Computed values

At the r2SCAN+rVV10 level, CF2 adsorbed on chlorinated α-Al2O3(0001) bearing 5.1 terminal Cl and 5.1 bridging OH per nm² (not dissociated, surface concentration 0.73E14 cm-2) (remark: not checked against measurements; at best metastable, as a reacted form is lower in r2SCAN+rVV10; a bond of the surface opens) shows an adsorption energy (negative if bound) of -0.79 eV. At the r2SCAN+rVV10 level, the etch step (*O)SiF3 + H(g) → *O• + SiHF3(g) (H• breaking the last Si-O back bond, from the Si side; once the site has reacted with 1 HF) on hydroxylated α-quartz SiO2(0001) (9.7 geminal silanols/nm²) (1.44 nm² surface cell) (remark: this method missed its lab check on barriers; a lower path may exist; semilocal DFT tends to lower or remove radicals' barriers) shows an activation barrier (from the adsorbed state) of 1.76 eV, a transition-state energy (relative to the separated reactants) of 1.70 eV, a reverse barrier (from the adsorbed products) of 0.08 eV and an overall barrier (largest rise from any state to a later one, desorption included) of 2.14 eV. At the HSE06 + one-dimensional multiphonon theory level, Ni on Zn's site in wurtzite ZnO (space group P63mc) (net spin 3 μB at charge +1 and 2 μB at charge 0) (remark: from an extrapolated curve; other routes probably dominate; such values missed their lab check badly, and real capture can be far faster) shows a direct multiphonon capture cross-section at 300 K (electron capture at charge +1) of 3.4e-18 cm², a direct multiphonon capture cross-section at 150 K (electron capture at charge +1) of 4.7e-18 cm², a direct multiphonon capture cross-section at 450 K (electron capture at charge +1) of 3.2e-18 cm², a direct multiphonon capture coefficient at 300 K (electron capture at charge +1) of 8e-11 cm³/s and an activation energy of the capture cross-section near 300 K (electron capture at charge +1) of -0.01 eV. According to r2SCAN+rVV10, HfO2 with the monoclinic P21/c structure and dual cation substitution by Ca (6.25%) and W (6.25%) (unstressed, disorder represented by a single Hf28Ca2W2O64 quasirandom cell) has an effective coordination number of Ca of 6.7, a mean bond length of Ca of 2.277 Å, an effective coordination number of Hf of 6.6, a mean bond length of Hf of 2.123 Å, an effective coordination number of W of 6.3 and a mean bond length of W of 1.972 Å. At the TASK on r2SCAN geometries level, MgZnO2(Pmc21):Mo_Zn 12.5%, 2.6×10²¹ cm⁻³ (ordered alloy host, neutral periodic dopants, undoped r2SCAN lattice kept, Wyckoff site symmetry m, no SOC) (remark: not checked against measurements; the host is distorted throughout the cell; another form is close in energy, and other methods may prefer it; the valence band edge is ill-defined) shows a mean energy of the second-lowest majority-spin Mo d level in the conduction band (above the valence band edge) of 5.76 eV, a bottom of the second-lowest majority-spin Mo d level in the conduction band (above the valence band edge) of 4.87 eV, a top of the second-lowest majority-spin Mo d level in the conduction band (above the valence band edge) of 7.59 eV, a filling of the second-lowest majority-spin Mo d level in the conduction band of 0.0 % and a share on Mo of the second-lowest majority-spin Mo d level in the conduction band of 45 %. At the transition-state theory on r2SCAN+rVV10 level, a single Mg adatom at an A step (with a square microfacet) of Os(0001) (remark: this method missed its lab check on barriers) shows a rate per path of hopping along the step's foot (25 °C) of 1e+06 s⁻¹, a rate per path of hopping along the step's foot (100 °C) of 2.2e+07 s⁻¹, a rate per path of hopping along the step's foot (250 °C) of 7.7e+08 s⁻¹ and a rate per path of hopping along the step's foot (400 °C) of 5.4e+09 s⁻¹. According to r2SCAN, the In_Hf–H_i center in baddeleyite-type hafnium oxide (total magnetization (μB): 1 for q = -1, 0 for q = -2, metastable minimum for q = -1) (remark: one charge is never the lowest (negative U); the pair isn't bound at some charges; the host also self-traps holes; such values missed their lab check) has an emission width at 0 K (hole capture at charge -2) of 0.51 eV. At the r2SCAN level, a Ga atom (bonded to 4 O; 3.23 Å from the defect) at interstitial H (charge +1; as a hydroxyl; nearest metals Ga at 2.5 Å, Ga at 2.5 Å, In at 2.8 Å, In at 2.8 Å and Ga at 3.2 Å) in amorphous InGaZnO4 (remark: such values missed their lab check; a learned potential made the glass; includes a lasting rearrangement of the glass) shows a quadrupole coupling C_Q of ⁷¹Ga of -31.8 MHz and a field-gradient asymmetry η of 0.74. According to DD-PBE0 on HSE06 geometries, the Mg_Ga–Zn_Ga center in hexagonal gallium nitride (charge 0, spin 1, about Cs symmetry, nucleus: Zn with 4 N at 1.97 to 2.08 Å, part of the defect, 2.08 Å from the atom with the most spin) (remark: probably depends on the cell's size) has a quadrupole coupling eQVzz/h of ⁶⁷Zn of 24.8 MHz and a net spin on the atom (in its Voronoi cell) of 0.055 electrons. According to rev-vdW-DF2, SiCl3N(CH3)2* → N(CH3)2* + SiCl3* on Co/Si-terminated CoSi2(110) (remark: not checked against measurements) has a reaction energy (each species adsorbed separately) of -1.00 eV. At the HSE06 ΔSCF on r2SCAN geometries level, an O atom (neighbours Zn at 1.97 Å (which has 4 O), Zn at 2.00 Å (3 O), Zn at 2.06 Å (4 O), Zn at 2.16 Å (4 O); 1.76 Å from the defect) at an O vacancy holding one H (charge -1; as H on metal; the missing O was bonded to 1 Ga and 3 Zn; nearest metals Ga at 1.7 Å, Zn at 1.8 Å, Zn at 2.3 Å, Zn at 2.6 Å and Zn at 3.1 Å) in amorphous Ga-Zn oxide (Ga:Zn = 1:5) (remark: not checked against measurements; a learned potential made the glass; it may ionize in a larger cell; metals trap two of the electrons, and in HSE06 such forms are almost never as stable as charge +1; without the cell's charged background, about 0.2 eV higher per unit of positive charge) shows a core-level O 1s binding-energy shift (relative to its element's mean in the defect-free film) of -0.93 eV. According to r2SCAN+rVV10, a Si dangling bond (backed by three O) near the interface of SiO2 on Si0.75Ge0.25(110) strained to Si (4.3 Å into the amorphous SiO2 from interface 2, total charge 0, reaction: Si-F + H2O → Si-OH + HF) (remark: one path at one site in one model; not checked against measurements) has a forward barrier of 1.29 eV, a reverse barrier of 0.75 eV and a reaction energy (final less initial state) of 0.54 eV. According to ωB97M-V/SMD//B3LYP-D4, the Si-O bond-breaking step in wet etching of SiO2 (modeled by the Si(OSiH3)F2-OSiH3 cluster) by liquid water (pure water, 4 explicit water molecules added, via the associative pathway) (remark: this method missed its lab check) has a Gibbs energy barrier at 25 °C (largest rise from the reactants or any minimum reached first) of 45.3 kJ/mol and a log10 of the Eyring rate per bond in s⁻¹ (25 °C, in pure water) of 4.9. According to LDA, cubic zinc-blende GaN with 16.7% of the cations substituted by Be and 16.7% by Si (unstressed, disorder represented by a single Ga32Be8Si8N48 quasirandom cell) (remark: not checked against measurements) has an energy relative to the wurtzite phase of -19.4 meV per formula unit. According to DD-r2SCAN, the Ca_Zr–Nb_Zr center in monoclinic zirconia (ground-state configuration in each charge state) (remark: not checked against measurements) has a lowest principal value of the elastic dipole (positive if it expands the crystal) (charge -1, Fermi level at the valence band top) of 1.9 eV, a middle principal value of the elastic dipole (positive if it expands the crystal) (charge -1, Fermi level at the valence band top) of 2.4 eV and a highest principal value of the elastic dipole (positive if it expands the crystal) (charge -1, Fermi level at the valence band top) of 8.8 eV. At the r2SCAN ΔSCF on r2SCAN+rVV10 geometries level, a Cl atom (in Cl4Ta; bonded to Ta, and to 2 Mo of the surface) of reacted TaCl5 (split into Cl4Ta (on Mo and O) and Cl (on Mo)) on half-monolayer (2×1) phase of O in triply coordinated sites on Mo(110) (coverage = 0.89/nm2) (remark: not checked against measurements; other products may be lower) shows a core-level Cl 2p3/2 binding-energy shift (relative to Cl bonded to Ta in gaseous TaCl5, a mean over 5 such atoms, after adding the adsorbate-free surface's work function) of -1.92 eV, an initial-state part of the Cl 2p3/2 shift (relative to Cl bonded to Ta in gaseous TaCl5, a mean over 5 such atoms, after adding the adsorbate-free surface's work function) of 0.49 eV and a final-state (screening) part of the Cl 2p3/2 shift (relative to Cl bonded to Ta in gaseous TaCl5, a mean over 5 such atoms, after adding the adsorbate-free surface's work function) of -2.41 eV. At the r2SCAN ΔSCF level, a Ta atom (bonded to 1 O at 1.77 Å and 5 N at 2.12 to 2.38 Å; bonded to the added O; in the electrode's outer plane) at interstitial O (2.0 Å into the amorphous Al2O3 from the electrode's outer plane) in a stack of amorphous Al2O3 layer between (001)-oriented TaN electrodes with an additional 4.8 oxygen atoms per square nanometre (remark: atoms' shifts narrowly missed their lab check; one small model of the interface; the stack has a lower, rebuilt form; includes a wider rearrangement of the stack; atoms move off their sites) shows a core-level Ta 4f binding-energy shift (relative to the same atom without the defect) of -0.08 eV. According to one-shot HSE06 on r2SCAN+rVV10 orbitals and geometries, a Pca2_1 HfO2 (100) slab in vacuum (6 cation layers) (polarization ∥ c, clean 1 × 2 supercell (51 Å²), 1 Zr in place of Hf, middle layers) (remark: not checked against measurements; the k-mesh can miss a band edge) has an ionisation energy (mean of both faces) of 8.43 eV, an electron affinity (mean of both faces) of 2.90 eV and a calculated band gap (counting any surface states) of 5.53 eV. At the PBE0-D3(BJ)//ωB97X-D3(BJ) level, the gas-phase dissociation Sc(NH2)(NEtMe)2 → Sc(NH2)(NEtMe) + NEtMe (remark: not checked against measurements) shows a bond dissociation energy at 0 K of 3.56 eV. According to ωB97M-V with measured sublimation enthalpies, the reaction Co(tmeda)Cl2(g) + 2 Zn(C2H5)2(g) → Co(s) + 2 Zn(C2H5)Cl(g) + CH3N(CH3)CHCHN(CH3)CH3(g) + C2H4(g) + C2H6(g) + H2(g) (tmeda: tetramethylethylenediamine) (remark: this method missed its lab check) has a reaction enthalpy at 298 K of 0.35 eV. At the transition-state theory on ωB97M-V//r2SCAN+rVV10 level, the etch step CH3F(g) → CH3 (on 1 S) + F (on 1 Zn) (CH3F breaking its C-F bond) on bare zinc-blende ZnS(110) (1.22 nm² cell) (remark: not checked against measurements) shows a log10 of the rate of crossing the barrier in s⁻¹ (from the gas at 1 Torr, per free site, 25 °C) of -13.6, a log10 of the rate of crossing the barrier in s⁻¹ (from the gas at 1 Torr, per free site, 250 °C) of -7.0, a log10 of the rate of crossing the barrier in s⁻¹ (from the gas at 1 Torr, per free site, 600 °C) of -3.3, a log10 of the rate constant of crossing the barrier in s⁻¹ (from the adsorbed state, 25 °C) of -11.0, a log10 of the rate constant of crossing the barrier in s⁻¹ (from the adsorbed state, 250 °C) of -1.5 and a log10 of the rate constant of crossing the barrier in s⁻¹ (from the adsorbed state, 600 °C) of 3.7. At the binary-encounter-Bethe (BEB) theory on G0W0 levels//ωB97X-D3(BJ) level, gaseous Rh(hfac)(CO) (name: carbonyl(hexafluoroacetylacetonato)rhodium) (remark: not checked against measurements) shows an electron-impact ionization rate coefficient (Maxwellian electrons, kT = 2 eV) of 6.1e-16 m³/s, an electron-impact ionization rate coefficient (Maxwellian electrons, kT = 3 eV) of 4.4e-15 m³/s, an electron-impact ionization rate coefficient (Maxwellian electrons, kT = 5 eV) of 2.7e-14 m³/s and an electron-impact ionization rate coefficient (Maxwellian electrons, kT = 10 eV) of 1.5e-13 m³/s. According to r2SCAN+rVV10, the band of the rock of CH3 bonded to Si (mixed with the antisymmetric Si-C stretch of CH3 bonded to Si; the 3rd highest in wavenumber of 3 such; 2 modes per cell) at the reacting site after the step SiMe3Cl → SiMe3* + Cl* on p(2×2) asymmetric-dimer phase of bare Si(100) (cell area 1.2 nm²) (remark: the product may have lower forms) has a harmonic wavenumber (intensity-weighted mean) of 699 cm-1 and a harmonic wavenumber with D in place of H of 545 cm-1. At the rev-vdW-DF2 level, the band of the C-C stretch of CH3 bonded to C (mixed with the C-C stretch of C bonded to three C and Ru; the lower in wavenumber of 2 such; one mode per cell) at the reacting site after the step Ru(dmbd)(CO)3 → Ru(dmbd)(CO)2* + CO (dmbd = 2,3-dimethylbutadiene) on β-Si3N4(0001) with surface densities of 6.0 nm⁻² for NH2 and 6.0 nm⁻² for NH (cell area 1.5 nm²) (remark: not checked against measurements; the product may have lower forms) shows an infrared intensity (per cell, field normal to the surface) of 3.1 km/mol.